Calculated properties

## diamond cubic Si (Fd-3m), interstitial vanadium (V, which isn't a vacancy), charge 0, spin 5/2, about Td symmetry
r2SCAN on HSE06 geometries results
remark: the ground state is unsure
spin population summed over all Si atoms: 2.29 electrons
spin population summed over all V atoms: 2.71 electrons